At the DFT (r2SCAN) level, Cu occupying Si sites at the (211) twin boundary of C11b WSi2 (substituting on the most open Si site, one solute atom per 0.85 nm²) (remark: not checked against measurements) shows a ΔE_seg from a substitutional site in bulk WSi2 (negative = attractive) of -0.43 eV.
According to DFT (r2SCAN), Mo substituting for W at the tetragonal WSi2(110)/Ti-terminated TiN(111) coincidence interface (substituting on the most compressed W site, one solute atom per 0.71 nm², matched at 4:9 surface cells, rotated by 0.2°, TiN strained by 1.2% and 0.4%) (remark: not checked against measurements; an idealized interface, with no sites tried inside the TiN) has a ΔE_seg from a substitutional site in bulk WSi2 (negative = attractive) of 0.00 eV.